DFT results

Nb3Al (#223), unsupported 0.98-nm-thick nanosheet with (100) faces, made, 7-layer slab, Al/Nb-terminated on both sides, transport along the lower-conductivity in-plane <100> direction at 300 K, projected onto atomic spheres by r²SCAN (remark: magnetic here, unlike the bulk, perhaps spuriously; functionals differ widely on its moments) → relative contribution of atomic layer 7 from the top (aluminum and niobium) to the ballistic conductance 22.6 %
NbAs (I41md), free-standing 2.95 nm thick (001) film, 20 atomic layers, unlike faces with the top one Nb-terminated, 300 K, current along the more conductive in-plane <100> axis, by projection on atomic spheres by r²SCAN (remark: magnetic here, unlike the bulk, perhaps spuriously) → ballistic conductance projected onto layer 19 from the top (Nb), normalised to the total 9.6 %, ballistic conductance projected onto layer 20 from the top (As), normalised to the total 8.8 %
Re (#194), unsupported 3.11-nm-thick nanosheet with (10-10) faces, made, 26-atomic-layer slab, both surfaces Re-terminated and cut 0.80 Å above the next layer, T = 300 K, transport along [1-210], projected onto atomic spheres by r²SCAN → fraction of the ballistic conductance carried by layer 7 from the top 3.8 %, fraction of the ballistic conductance carried by layer 8 from the top 3.6 %, fraction of the ballistic conductance carried by layer 9 from the top 3.5 %, fraction of the ballistic conductance carried by layer 10 from the top 3.5 %, fraction of the ballistic conductance carried by layer 11 from the top 3.6 %, fraction of the ballistic conductance carried by layer 12 from the top 3.6 %
Ti (P63/mmc), free-standing 1.07 nm diameter [0001] nanowire, 24 atoms per repeat, 300 K, current along the wire, by projection on atomic spheres by r²SCAN (remark: magnetic here, unlike the bulk, perhaps spuriously; functionals differ widely on its moments) → G_undercoordinated/G_total (ballistic) 80.0 %